## tetragonal CaCoTi2O6 in P42/nmc
r2SCAN+U results
min. optical phonon freq. (Γ point): 80 cm⁻¹

## trigonal Nb6V3O11 in P-3m1
r2SCAN+U results
min. optical phonon freq. (Γ point): 146 cm⁻¹

## orthorhombic SrFe2O4 in Pnma
r2SCAN+U results
min. optical phonon freq. (Γ point): 84 cm⁻¹

## orthorhombic Mn2TiO6 in Pnnm
r2SCAN+U results
min. optical phonon freq. (Γ point): 114 cm⁻¹